Computed values

compound	case	method	remark	Bader effective charge of Al, positive for electron loss [e]	net spin magnetization [μ_B]
Al interstitial in a-Na$_{2}$Si$_{2}$O$_{5}$	charge +3 e, most stable site in each amorphous cell, cell-averaged	r2SCAN	a learned potential made the glass	2.59	0